Computed values

Q: What does BEEF-vdW give for Mo3NbSe2Te6 in #156?
A: The magnetic moment per atom is 0.04 μ_B/atom.

Task: estimate the DFT (r2SCAN) result for Na2Rh in Fm-3m.
Answer: magnetic moment per atom 0.32 μ_B/atom

Task: estimate the optPBE-vdW result for ilmenite-type MnO3Zn.
Answer: magnetic moment per atom 0.60 μ_B/atom

Task: estimate the DFT (LDA) result for L12 Fe3Ga in Pm-3m (+2% biaxial strain in the (001) plane).
Answer: magnetic moment per atom 1.67 μ_B/atom

Task: estimate the HSE12 result for Co2FeLa in #12.
Answer: magnetic moment per atom 1.48 μ_B/atom

Task: estimate the rev-vdW-DF2+SOC result for Au2ScTi in #123.
Answer: magnetic moment per atom 0.31 μ_B/atom

Task: estimate the DFT (r2SCAN) result for CoGa3Ti2 in #123.
Answer: magnetic moment per atom 0.12 μ_B/atom

Q: What does DFT (PBEsol) give for MnRuW2 in #225?
A: The magnetic moment per atom is 0.36 μ_B/atom.

Task: estimate the DFT (PBEsol) result for FeGe4Pd2RuSr2 in #21 (remark: doubtful).
Answer: magnetic moment per atom 0.00 μ_B/atom

Q: What does r2SCAN+SOC give for O6PbRuTe in #149 (under 10 GPa pressure)?
A: The magnetic moment per atom is 0.22 μ_B/atom.

Q: What does PBEsol+SOC give for L12 Ni3Fe in Pm-3m (-2% uniaxial strain along [110])?
A: The magnetic moment per atom is 1.17 μ_B/atom.
Experiment gives unstrained Ni3Fe (Cu3Au type, Pm-3m) a saturation moment per atom of 1.2 μB (ordered, approximate).

Q: What does DFT (PBEsol) give for Mn3RuSn8 in P422?
A: The magnetic moment per atom is 0.57 μ_B/atom.

Q: What does hybrid DFT (HSE06) give for Ti6In2ON in Fm-3m?
A: The magnetic moment per atom is 0.60 μ_B/atom.

Task: estimate the DFT (r2SCAN) result for BaFe2NSi2 in #139.
Answer: magnetic moment per atom 0.59 μ_B/atom

Q: What does r2SCAN+SOC give for Gd3ZrO in P-4m2?
A: The magnetic moment per atom is 0.00 μ_B/atom.

Task: estimate the DFT (PBEsol) result for Hf2TiSb in P4/mmm.
Answer: magnetic moment per atom 0.03 μ_B/atom